Cd2Si2P3Sb (#5) by GGA-PBEsol (remark: without LO-TO splitting) -> maximum zone-center phonon frequency (no LO-TO splitting) 465 cm^-1
Sn8CSi (#82) by GGA-PBEsol (remark: without LO-TO splitting) -> maximum zone-center phonon frequency (no LO-TO splitting) 519 cm^-1
PdNiRh4La2B2 (#139), +3% axial strain in the [001] direction by r²SCAN -> mean lateral strain ε_lat -0.741 %
Ti2SiGe3 (#38), lattice fixed to that of Mo2SiGe3 by GGA-PBEsol -> resistivity ρ at 300 K 25 micro-ohm cm